DFT results

Within HSE06, Ta$_{2}$NbC$_{2}$Si (I4mm, #107) is found to have a softest optical mode frequency at q = 0 (negative if unstable) of 93.73 cm-1.
Pd$_{5}$Ag$_{3}$ (Cmmm, #65) was studied in EAM (force field) (remark: without LO-TO splitting), where its highest-frequency Γ mode without LO–TO splitting equals 202 cm-1.
Within r2SCAN, PdAl (R-3m, #166) is found to have a volume per atom of 14 Å³/atom.
Within PBEsol, antimony pentoxide (Fdd2, #43) (biaxial ε$_{∥}$ = +2%, (001) plane) (remark: doubtful: two programs disagree under PBEsol) is found to have an energy relative to the unstrained structure of 2.770 meV per atom and a mean in-plane normal stress in the tension-positive convention of 0.925 GPa.
Within r2SCAN, PdNi2Sn (P4/mmm) is found to have a unit-cell parameter a of 3.849 Å, a lattice constant c of 3.714 Å, a D$_{calc}$ of 10.34 g/cm³ and a mean distance to the closest neighbouring atom of 2.674 Å.
Cs$_{2}$Ca$_{2}$Br$_{5}$Cl (Amm2, #38) was studied in evGW0@r2SCAN, where its calculated bandgap equals 7.4 eV.
ordered Sc$_{0.75}$Ga$_{0.25}$N (Pmmm, #47) (biaxial ε$_{∥}$ = +1.6%, (010) plane) was studied in HSE06, where its calculated bandgap equals 1.6 eV.
Ag2B (P-3m1) was studied in PET-OMat-S (machine-learned potential) (remark: without LO-TO splitting), where its highest-frequency Γ mode without LO–TO splitting equals 534 cm-1.
RuRh$_{2}$In$_{3}$ (P4/mmm, #123) was studied in HSE06, where its volume per atom equals 16 Å³/atom.
LaScPt$_{2}$Ge$_{2}$ (P-3m1, #164) was studied in SevenNet-l3i5 (machine-learned potential) (remark: without LO-TO splitting), where its highest-frequency Γ mode without LO–TO splitting equals 210 cm-1.
Within rVV10, Se2S (C2) (+1% biaxial strain in the (010) plane, other dimensions held) (remark: doubtful: it relaxed to a cell whose proportions differ from the given one's by over 8%) is found to have a softest optical mode frequency at q = 0 (negative if unstable) of 114.4 cm-1.
Within PBEsol, Cd$_{4}$TeO$_{3}$ (P-43m, #215) is found to have a volume per atom of 20 Å³/atom.